With DFT (PBEsol), we obtain for F/Si(111) at +0.6% strain a grafting energy of -0.798 eV per site.